α-alumina in R-3c, rhombohedral, complex formed by an O vacancy defect and Al-site Ca (Vac$_{\mathrm{O}}$–Ca$_{\mathrm{Al}}$), charge -1, atom: O with 3 Al at 1.79 to 1.91 Å and 1 Ca at 2.10 Å, 2.1 Å from the defect
functional: r²SCAN
remark: the vacancy's electrons may be shared out unevenly
Bader charge of O (ground state): -1.62 e
change in the Bader charge of O (from the perfect crystal): 0.05 e

hydroxylated monoclinic ZrO$_{2}$ (-111) facet with 4.5 μ-OH groups per nm², surface O atom (bonded to 3 Zr, and to Hf of the adsorbate; 1.0 Å below the adsorbate-free surface's top heavy atom) beside the adsorbed product of the step O-Hf(NMe2)3* + H2O → O-Hf(NMe2)2(OH)* + HNMe2 (earlier: Hf(NMe2)4 binds at O-H and loses NMe2 as HNMe2), θ = 0.75 nm⁻²
functional: r²SCAN on r²SCAN+rVV10 geometries
remark: the product may have lower forms
Bader charge of O (ground state): -1.36 e
Bader charge of O (with the core hole, counting its charge): -0.84 e

HfZrO$_{4}$ (HZO) in Pc, monoclinic, complex formed by Zr-site La and O-site C (La$_{\mathrm{Zr}}$–C$_{\mathrm{O}}$), ferroelectric orthorhombic phase with alternating (001) planes of Hf and Zr, q = +1, at the O site neighboring 2 Hf at 2.13–2.25 Å and 2 Zr at 2.13–2.26 Å
functional: r²SCAN
Bader charge of O (one atom 2.4 Å from the defect's centre, the lower in value of 2 sorts there): -1.33 e
Bader charge of O (one atom 2.4 Å from the defect's centre, the higher in value of 2 sorts there): -1.20 e
Bader charge of O (one atom 2.5 Å from the defect's centre): -1.32 e
Bader charge of O (mean over 2 atoms 2.7 Å from the defect's centre, the lower in value of 2 sorts there): -1.33 e
Bader charge of O (one atom 2.7 Å from the defect's centre, the higher in value of 2 sorts there): -1.23 e
Bader charge of Hf (one atom 2.7 Å from the defect's centre): 2.52 e

HfSiO4 in I41/amd, vacancy of O next to interstitial H, charge -1
functional: r²SCAN
remark: the vacancy's electrons may be shared out unevenly
Bader charge of O (one atom 3.9 Å from the defect's centre): -1.49 e
Bader charge of O (one atom 4.1 Å from the defect's centre): -1.49 e

surface-hydroxylated m-HfO$_{2}$(-111) (2.3 OH_t and 2.3 OH_br per nm²), O atom (in Cl3HMoO; bonded to H and Mo, and to Hf of the surface) of the adsorbed product of the step O-MoCl4* + H2O → O-MoCl3(OH)* + HCl (earlier: MoCl5 binds at O-H and loses Cl as HCl), θ = 0.76 nm⁻²
functional: r²SCAN on r²SCAN+rVV10 geometries
remark: the product may have lower forms
Bader charge of O (ground state): -1.26 e
Bader charge of O (with the core hole, counting its charge): -0.98 e
adsorbate's gain of Bader electrons with the core hole (which overstates the charge transfer): 0.30

(101) surface of α-cristobalite SiO$_{2}$ with a single-silanol density of 4.9 nm⁻², surface O atom (bonded to Si, and to Ru of the adsorbate; accepting an H bond from O; 0.5 Å below the adsorbate-free surface's top heavy atom) beside the adsorbed product of the step O-Ru(C5H5)* + O3 → O-Ru(C5H5O3)* (earlier: RuCp2 binds at O-H and loses Cp as CpH), θ = 0.61 nm⁻²
functional: r²SCAN on r²SCAN+rVV10 geometries
remark: the product may have lower forms
Bader charge of O (ground state): -1.43 e
Bader charge of O (with the core hole, counting its charge): -0.84 e

cubic scandium oxide in Ia-3, cubic, complex formed by Sc-site Mg and O-site F (Mg$_{\mathrm{Sc}}$–F$_{\mathrm{O}}$), net charge 0, on the scandium lattice site with 6 Sc–O bonds of 2.12 Å
functional: r²SCAN
Bader charge of O (one atom 2.1 Å from the defect's centre): -1.41 e
Bader charge of O (one atom 2.2 Å from the defect's centre): -1.41 e
Bader charge of O (mean over 2 atoms 2.5 Å from the defect's centre): -1.41 e
Bader charge of Sc (mean over 2 atoms 2.6 Å from the defect's centre): 2.08 e
Bader charge of Sc (one atom 3.0 Å from the defect's centre): 2.07 e
Bader charge of O (one atom 3.1 Å from the defect's centre): -1.41 e

hydroxylated rutile SnO$_{2}$(110) with terminal OH groups at 4.7 per nm² and bridging OH groups at 4.7 per nm², surface O atom (bonded to H and Sn, and to Ga of the adsorbate; donating an H bond to O; 0.1 Å above the adsorbate-free surface's top heavy atom) beside the adsorbed product of the step O-GaEt2* + H2O → O-GaEt(OH)* + C2H6 (earlier: GaEt3 binds at O-H and loses Et as C2H6), θ = 0.78 nm⁻²
functional: r²SCAN on r²SCAN+rVV10 geometries
remark: the product may have lower forms
Bader charge of O (ground state): -1.29 e
Bader charge of O (with the core hole, counting its charge): -0.83 e

amorphous InGaZnO$_{4}$ bearing 6.9 OH groups per square nanometer, surface O atom (bonded to H and Ga, and to Mo of the adsorbate; donating an H bond to O; 1.4 Å below the adsorbate-free surface's top heavy atom) beside the adsorbed product of the step O-MoF5* + H2O → O-MoF4(OH)* + HF (earlier: MoF6 binds at O-H and loses F as HF), θ = 0.86 nm⁻²
functional: r²SCAN on r²SCAN+rVV10 geometries
remark: one small patch, and a learned potential made the glass; the surface is metastable, as it has a lower form; the product may have lower forms
Bader charge of O (ground state): -1.19 e
Bader charge of O (with the core hole, counting its charge): -0.82 e

hydroxylated wurtzite ZnO(0001), with 5.6 bridging OH per nm², surface O atom (bonded to 2 H and Zn; donating an H bond to O; 0.7 Å above the adsorbate-free surface's top heavy atom) beside reacted SiH3(NiPr2) (split into C6H16NSi (on O) and H (on Zn)), coverage 0.92 per nm²
functional: r²SCAN on r²SCAN+rVV10 geometries
remark: the slab has an unscreened polarization field; other products may be lower
Bader charge of O (ground state): -1.33 e
Bader charge of O (with the core hole, counting its charge): -0.88 e

bare (010) β-Ga$_{2}$O$_{3}$, surface O atom (bonded to 2 Ga, and to Zn of the adsorbate; 0.1 Å below the adsorbate-free surface's top heavy atom) beside reacted ZnEt2 (split into C2H5Zn (on Ga and O) and C2H5 (on Ga)), θ = 0.73 nm⁻²
functional: r²SCAN on r²SCAN+rVV10 geometries
remark: the surface is metastable, as it has a lower form; other products may be lower
Bader charge of O (ground state): -1.26 e
Bader charge of O (with the core hole, counting its charge): -0.78 e

periclase (magnesium oxide), complex formed by Mg-site Na and Mg-site Ga (Na$_{\mathrm{Mg}}$–Ga$_{\mathrm{Mg}}$), net charge 0 e
functional: r²SCAN
Bader charge of O (mean over 2 atoms 1.5 Å from the defect's centre): -1.56 e
Bader charge of O (mean over 2 atoms 2.5 Å from the defect's centre): -1.59 e
Bader charge of O (mean over 2 atoms 2.7 Å from the defect's centre): -1.65 e
Bader charge of O (mean over 2 atoms 3.3 Å from the defect's centre): -1.60 e
Bader charge of O (mean over 2 atoms 3.4 Å from the defect's centre): -1.65 e
Bader charge of Mg (mean over 3 atoms 3.9 Å from the defect's centre): 1.67 e

clean anatase TiO$_{2}$(101) surface, surface O atom (bonded to 2 Ti, and to Al of the adsorbate; 0.1 Å above the adsorbate-free surface's top heavy atom) beside intact adsorbed AlMe3, θ = 0.86 nm⁻²
functional: r²SCAN on r²SCAN+rVV10 geometries
Bader charge of O (ground state): -1.30 e
Bader charge of O (with the core hole, counting its charge): -0.82 e

cubic Y2O3 in Ia-3, Ca on Y's site next to Si on Y's site, charge 0, on the Y site with 6 O at 2.25 to 2.33 Å, atom: O with 1 Si at 1.67 Å, 2 Y at 2.53 to 2.55 Å and 1 Ca at 2.78 Å, 1.7 Å from the defect
functional: r²SCAN
Bader charge of O (ground state): -1.60 e
change in the Bader charge of O (from the perfect crystal): -0.13 e

clean (001)-oriented C54 TiSi$_{2}$ surface, O atom (bonded to C and Si, and to Ti of the surface; one of 2 alike) of intact adsorbed Si(OEt)4, θ = 0.64 nm⁻²
functional: r²SCAN on r²SCAN+rVV10 geometries
remark: the thin slab distorts; the surface is metastable, as it has a lower form
Bader charge of O (ground state): -1.31 e
Bader charge of O (with the core hole, counting its charge): -0.80 e
adsorbate's gain of Bader electrons with the core hole (which overstates the charge transfer): 0.59
range of the initial-state O 1s shifts over the like atoms (highest less lowest): 0.13 eV

AlN(0001) with three OH and one H$_{2}$O per four outermost Al atoms, one on each, surface O atom (bonded to H and Al, and to Zr of the adsorbate; donating an H bond to O; level with the adsorbate-free surface's top heavy atom; one of 3 alike) beside intact adsorbed ZrCl4, θ = 1.00 nm⁻²
functional: r²SCAN on r²SCAN+rVV10 geometries
remark: the slab has an unscreened polarization field; the surface is metastable, as it has a lower form; partly dissociated, with a bond stretched by over 18%; a bond of the surface opens
Bader charge of O (ground state): -1.46 e
Bader charge of O (with the core hole, counting its charge): -0.89 e
range of the initial-state O 1s shifts over the like atoms (highest less lowest): 0.26 eV